1. C6H14AgN4O12 (space group P-1), +2% biaxial strain in the (001) plane: DFT (r2SCAN) (remark: doubtful: the average over energy may be far from the value at the Fermi level itself, and can even change the other way) density of states within about 0.4 eV of the Fermi energy 0.086 states/eV per atom
2. TiNiAl6 (space group C2), -2.4% axial strain along [100] at fixed cross-section: r2SCAN+rVV10 density of states within about 0.4 eV of the Fermi energy 0.370 states/eV per atom, E_strain 5.842 meV/atom, σ (uniaxial, tension positive) -5.557 GPa
3. zeta phase FeZn13: HSE12s density of states within about 0.4 eV of the Fermi energy 0.199 states/eV per atom
4. CoNiCu3 (space group Cm): DFT-PBEsol density of states within about 0.4 eV of the Fermi energy 0.704 states/eV per atom, spin polarization near the Fermi level -47.78 %, highest spin magnetic moment among all atomic sites 1.639 μB
5. NbPtAg3Pd (space group C2/m): r2SCAN-L density of states within about 0.4 eV of the Fermi energy 0.683 states/eV per atom
6. CaGaSn (space group P6_3/mmc): DFT (LDA) (remark: doubtful) density of states within about 0.4 eV of the Fermi energy 0.182 states/eV per atom
7. V5P6 (space group Cmmm): DFT-PBEsol density of states within about 0.4 eV of the Fermi energy 0.597 states/eV per atom, spin polarization near the Fermi level 3.66 %, highest spin magnetic moment among all atomic sites 0.845 μB
8. WCu6Al5 (space group Cmmm): DFT (LDA) density of states within about 0.4 eV of the Fermi energy 0.391 states/eV per atom